DFT results

Task: estimate the LAK on r²SCAN geometries result for an O vacancy (charge +1; the missing O was bonded to 2 Ga and 1 Zn; nearest metals Ga at 1.8 Å, Zn at 2.0 Å, Ga at 2.6 Å, Ga at 3.0 Å and Zn at 3.5 Å) in amorphous InGaZnO4 (cooled at 3 K/ps) (remark: not checked against measurements; a learned potential made the glass; this form is never the stable one in HSE06).
Answer: second-moment width √M$_{2}$ of the full In, Ga and H ESR hyperfine envelope 111.0 mT, residual In, Ga and H hyperfine-induced ESR width without the dominant nucleus (SD of the full spectrum about its centre) 5.0 mT and effective fraction of the ~170-atom cell over which the spin is delocalised (participation ratio) 0.031